{"compound": "rhombohedral Bi6GeSe10", "space_group": "R-3m", "system": "n-type carriers", "method": "r2SCAN + spin-orbit coupling", "remark": "The undoped crystal's own electrons and holes change the coefficient by 10 μV/K or more up to 10¹⁸ per cm³ at 300 K, up to 10¹⁹ at 600 K and up to 10¹⁹ at 900 K, and the second set's often at heavier doping and lower temperature too. Those values hang on the gap, and on giving electrons and holes the same relaxation time. r2SCAN usually makes a gap too narrow. HSE06 gives these bands a gap of 0.18 eV", "thermopower S with 1e+18 carriers/cm³ at 300 K [μV K⁻¹]": -202, "thermopower S with 1e+19 carriers/cm³ at 300 K [μV K⁻¹]": -100, "thermopower S with 1e+20 carriers/cm³ at 300 K [μV K⁻¹]": -43}
{"compound": "trigonal iridium ditelluride (IrTe2)", "space_group": "P-3m1", "method": "r2SCAN+rVV10", "nearest-neighbour bond length d(Ir–Te) [Å]": 2.65}
{"compound": "Rb3NaTh2S6", "space_group": "C2/m", "method": "r2SCAN+rVV10", "maximum phonon frequency [cm-1]": 308, "highest Γ-point LO phonon wavenumber [cm-1]": 307, "⟨ωph⟩ [cm-1]": 150, "first-moment Debye temperature [K]": 288, "maximum phonon gap [cm-1]": 19, "vibrational energy at 0 K [meV/atom]": 28.0}
{"compound": "orthorhombic caesium monofluorophosphate (Cs2PO3F)", "space_group": "Pnma", "method": "r2SCAN meta-GGA", "average phonon frequency of the Cs atoms [cm-1]": 61, "average phonon frequency of the P atoms [cm-1]": 617, "average phonon frequency of the O atoms [cm-1]": 454, "average phonon frequency of the F atoms [cm-1]": 294}